First-principles data

According to PBEsol+D3(BJ), Al2TeSSe [Cc] has a hole effective mass (harmonic mean over directions) of 0.709 mₑ.